Computed values

According to rev-vdW-DF2, cyclo-CCHCH₂CHCHCH_ads at the Co(0001) surface has a d_min(C–Co), adsorbate C to surface Co of 1.95 angstrom and a longest C-C bond length in the adsorbate of 1.52 angstrom.